crystal & symmetry & case & theory & result \\
\hline
Rb2HOBr & P21/m & +1% uniaxial strain along [001] & PBEsol & lowest zone-center optical phonon frequency (negative if imaginary) 32.70 1/cm; ε$_∞$ (isotropic average) 2.605; n$_∞$ (orientational average) 1.614 \\
Y$_2$ScAl$_6$ & P6/mmm & - & LDA & density of states within about 0.2 eV of the Fermi energy 0.385 states/eV per atom \\
Ba$_5$SrS$_2$Se$_4$ & C2/m & - & PBEsol & calculated smallest valence-to-conduction band gap at the same k-point 2.025 eV \\
MgTiCuZn & F$\bar{4}$3m & under 10 GPa pressure & HSE06 & mean atomic volume 14.1 Å3/atom \\
Cu$_6$SnMoSe$_4$S$_4$ & Imm2 & - & r2SCAN & directionally averaged hole effective mass (harmonic mean) 0.390 m₀ \\
Ta$_2$Cu$_2$Si$_2$AsP & P4mm & - & HSE06 & mean atomic volume 14.5 Å3/atom \\
PtTeCl$_2$ & P$\bar{1}$ & - & rVV10 & average electron effective mass 0.47 m₀ \\
Sr$_2$PdPtPb$_6$ & Amm2 & - & r2SCAN+SOC & calculated electronic band gap 0.00 eV \\